Simulation summary

* the aqueous conversion of [Hg(NH2OH)2(H2O)3]²⁺ (distorted square pyramidal, singlet, ligand bound by 2 amine N, protonated at O on N ×2) to [Hg(NH2OH)2(H2O)]²⁺ (T-shaped, singlet, ligand bound by 2 amine N, protonated at O on N ×2), balanced by liquid water; ligand, in any protonation state: hydroxylamine: PBE0-D3(BJ)/SMD//B3LYP-D4 with no outer waters (remark: not checked against measurements) standard Gibbs energy change at 25 °C 13.5 kJ mol⁻¹
* wurtzite aluminum nitride, S_N-v_Al pair, charge -1, spin 1/2, about C1 symmetry, nucleus: Al with 4 N at 1.87 to 1.89 Å, 1.87 Å from the atom with the most spin: r2SCAN on HSE06 geometries (remark: the isotropic part lacks core polarization) isotropic component of the aluminum-27 hyperfine interaction -30.8 MHz, axial part b of the aluminum-27 hyperfine interaction (A∥ = A_iso + 2b) 0.82 MHz
* CH3F on the Si/Ti-terminated C54 TiSi2(131) surface (a < b < c setting): rev-vdW-DF2 (remark: this method missed its lab check) energy of adsorption (negative = exothermic) -0.80 eV, formation energy taking CH4(g), HF(g) and H2(g) as reference states 0.31 eV
* antipolar orthorhombic (Pbca) HfO2 with Ca on 6.25% of the cation sites and compensating vacancies on 3.12% of the O sites, clamped to the polar phase's (001) plane at 0% biaxial strain, in its own lowest orientation, one quasi-random Hf30Ca2O62 cell: r2SCAN (remark: not checked against measurements) total energy difference with respect to the Pca2_1 ferroelectric film -15.8 meV per formula unit
* the reaction Ru(CH3)Cp(CO)2* → Ru(CH3)Cp(CO)* + CO* on Ru(0001) precovered with 7.5 CO per nm², 1.59 nm² cell: harmonic transition-state theory on RPBE//rev-vdW-DF2 (remark: may be too fast, as any rise to the separated fragments isn't counted; the reactant is unbound in this method, so this means little) log10 of the forward rate constant in s⁻¹ at 200 °C 10.3, log10 of the forward rate constant in s⁻¹ at 300 °C 10.7, log10 of the forward rate constant in s⁻¹ at 400 °C 11.1
* zinc blende gallium arsenide (F-43m), Mg_Ga-O_As pair, charge state -2: r2SCAN atoms-in-molecules (AIM) charge of one gallium atom 4.3 Å from the defect's center 0.65 e, ⟨q_Bader⟩ over 4 As atoms at 4.5 Å from the defect centre -0.68 e, atoms-in-molecules (AIM) charge of one gallium atom 4.5 Å from the defect's center 0.66 e, ⟨q_Bader⟩ over 2 Ga atoms at 4.7 Å from the defect centre 0.65 e
* Me-amd* + SiH3* formation from SiH3N(C(CH3)(NCH3))(CH3)* on a (111)-oriented Ni surface, Me-amd: N,N'-dimethylacetamidinate: rev-vdW-DF2 (remark: this method missed its lab check; it probably has a faster way to split; only an estimate, as no saddle converged; a reactant or product has no intact minimum) transition-state energy relative to the gas-phase reactant -0.29 eV
* freestanding (001)-oriented ZrO2 thin film 6 cation layers thick, cut from the ferroelectric orthorhombic Pca2_1 phase, polar axis along c, 1×2 supercell (53 Å²) with 2 OH⁻ adsorbed on the positive surface and 2 H⁺ on the negative surface, 1 Ca substituting for Zr and 1 oxygen vacancy, dopants in the outermost cation layer of the negative polar surface: r2SCAN on r2SCAN+rVV10 geometries (remark: not checked against measurements; includes a lasting rearrangement of the host) ΔE_sol per Ca, B1 CaO → m-ZrO2 -0.823 eV per Ca
* [Ru(C2O4)2(H2O)2]²⁻ dissolved in water, octahedral, singlet, ligand bound by 4 carboxyl O; ligand, in any protonation state: oxalate: B3LYP-D4/C-PCM with 12 explicit outer waters mean coordination bond length ⟨Ru–O(carboxyl)⟩ 2.091 Å, average Ru–O_w bond distance 2.167 Å, n_HB donated to outer-shell waters 3, number of H-bonds accepted from outer-shell waters 11
* α-gallium nitride, Ni_Ga defect, net charge: -1, number of unpaired electrons: 2: HSE06 (remark: from a small supercell, whose images affect the defect strongly) minimum principal value of the onsite force-constant tensor Φ_ii of the nickel atom 10.6 eV/Å², middle eigenvalue of the on-site force-constant matrix of Ni 12.4 eV/Å², Ni self-force constant along the stiffest principal axis 12.5 eV/Å²
* amorphous SiO2 (OH/Si = 1/6, modeled as Si36O75H6), reaction Si-OH + H2S → Si-SH + H2O of one molecule with one Si-OH bond, at the bond with the lowest-energy activated complex found: PBE0-D3(BJ) on r2SCAN+rVV10 geometries (remark: barely checked against measurements; the glass is a bond-switching model; probably about 0.2 eV too low, to judge by coupled cluster on molecules) E_TS − E(lowest state of the molecule beside the bond) 1.67 eV
* beta-gallium oxide (C2/m), K_Ga defect, charge -2, on the Ga site with 6 O at 1.94 to 2.07 Å, atom: Ga with 4 O at 1.76 to 1.87 Å, 3.4 Å from the defect: r2SCAN ΔSCF (remark: such values missed their lab check, which had only other elements) Ga 2p core-level shift relative to the same site in the perfect crystal -0.90 eV, Ga 2p core-level shift with respect to the site-averaged pristine bulk value -0.86 eV, Ga 2p BE shift due to initial-state effects, relative to the same lattice site in the pristine bulk -0.90 eV, final-state relaxation contribution to the Ga 2p BE shift from the perfect-lattice value at the same site 0.00 eV
* amorphous multicomponent oxide with In, Ga and Zn cations in a mole ratio of 2:1:2, In atom (bonded to 5 O and 1 H; to 5 O without the defect; 2.03 Å from the defect) at interstitial H (charge -1; as H on metal; nearest metals In at 1.8 Å, In at 2.0 Å, Zn at 2.4 Å, Zn at 2.7 Å and In at 3.2 Å): HSE06 on r2SCAN geometries (remark: such values missed their lab check, which had only other elements; a learned potential made the glass; usually not the lowest form at this charge) ¹¹⁵In quadrupolar coupling constant C_Q -89 MHz
* indium gallium oxide (amorphous, 1 In per 2 Ga), O atom (bonded to 2 In and 1 Ga; 3.26 Å from the defect) at an O vacancy holding one H (charge +1; as H on metal; the missing O was bonded to 1 In and 2 Ga; nearest metals Ga at 1.9 Å, In at 2.3 Å, Ga at 2.5 Å, Ga at 2.8 Å and Ga at 3.5 Å): HSE06 on r2SCAN geometries (remark: such values missed their lab check; a learned potential made the glass; the sign means little, as η is near 1) ¹⁷O C_Q 4.43 MHz
* anatase TiO2 co-doped with 4 Mg and 8 Sb on Ti sites per 12 formula units, lowest-energy configuration found, zero stress, space group Cm, ideal anatase axes with a ≤ b: PBEsol (remark: the same calculation in r2SCAN+rVV10 missed its lab check) soft-mode frequency along the a axis 260 cm-1, b-axis soft-mode frequency 268 cm-1, polar soft-mode frequency ω_SM along c 416 cm-1
* 4H-silicon carbide, S_C-Ti_Si pair, charge-state-specific ground-state geometry: r2SCAN (remark: not checked against measurements) V_rel (q = 0) 15.5 Å3, dE_f/dε for biaxial strain in the (001) plane, tension positive, q = 0 -492 meV/%, slope of defect formation energy vs. axial tensile strain, uniaxial stress in the [100] direction, q = 0 -197 meV/%